Computed values

rev-vdW-DF2 predicts that Rh(acac)2* on Rh(111) with 23.5 B* per nm² (1.57 nm² cell, acac: acetylacetonate) (remark: the surface itself rearranges; the layer rearranges into a higher form than its reference, and a lower one may exist; the layer has a lower arrangement that the search missed; the search may have missed a lower arrangement of the layer) has a nearest surface B distance from adsorbate Rh of 2.06 angstrom, a nearest-neighbor distance from adsorbate Rh to surface Rh of 2.87 angstrom, a nearest surface B distance from adsorbate C of 1.59 angstrom, a nearest surface B distance from adsorbate O of 1.39 angstrom, a longest intra-adsorbate C-C bond length of 1.57 angstrom and a maximum Rh-O bond length within the adsorbate of 2.37 angstrom.